Calculated properties

| Formula | Symmetry | System | Functional | Remark | Result |
|---|---|---|---|---|---|
| RbNaH₂Cl₄ | I422 | - | PBEsol+D3(BJ) | doubtful | hole mass (harmonic mean over directions) 1.188 m_e |
| LuScAsTe | R3m | - | GGA-PBEsol | - | resistivity times mean free path, ρλ (mean over directions) 21.86 10⁻¹⁶ Ω m²; resistivity times mean free path, ρλ (in the basal plane) 16.52 10⁻¹⁶ Ω m²; resistivity times mean free path, ρλ (along c) 62.01 10⁻¹⁶ Ω m²; Poisson's ratio (Hill average) 0.236; longitudinal speed of sound in a polycrystal 4.406 km/s; transverse speed of sound in a polycrystal 2.590 km/s |
| Hf-Ti-Au compound HfTiAu₂ | P4mm | at a pressure of 7.5 GPa | GGA-PBEsol | - | volume 16.9 Å³ per atom |
| SnGe₃S₂Se₂ | R3m | at a pressure of 6 GPa | PET-OMAD-S (machine-learned potential) | - | volume 19.7 Å³ per atom |
| Ta-Cr-Ru compound Ta₂CrRu | P4/mmm | - | BEEF-vdW | - | volume 15.4 Å³ per atom |
| Cr-Mn-Ga compound CrMn₂Ga | Fm3̄m | (001) plane strained biaxially by +2.4%, remaining dimensions unchanged | DFT-LDA | - | net moment 0.92 μB per atom |
| Zr2Si2TeSe | P4mm | - | sX-LDA | - | theoretical band gap 0.00 eV |
| AuRhS₂ (gold rhodium sulfide) | R3̄m | - | MACE-MPA-0 (machine-learned potential) | - | bulk modulus 80 GPa |